compound; space group; method; remark; formation energy [eV per atom]
TiTa₂Nb₃N₆; P3m1, no. 156; optPBE-vdW; -; -1.33
RbPN2; Fd-3m; PBEsol+D3(BJ); doubtful: it includes the strain energy of another functional's geometry; -0.71